HSE06 hybrid DFT gives tetragonal GaVO₄ (I4̄) (at 2 GPa) a crystal density of 2.957 g/cc, a mean nearest-neighbour (NN) spacing of 1.714 angstrom, a shortest V–neighbor distance in the first coordination shell of 1.692 angstrom, a longest center-to-vertex distance in the V coordination polyhedron of 1.692 angstrom and a ΔV/V of -16.86 %.
HSE06 hybrid DFT gives KGaTe2 (I4/mcm) a crystal density of 4.597 g/cc, a mean nearest-neighbour (NN) spacing of 2.867 angstrom, a lattice constant a of 8.661 angstrom, a c-axis lattice parameter of 7.011 angstrom and a mean interatomic distance between potassium and its 10 nearest neighbouring atoms of 3.650 angstrom.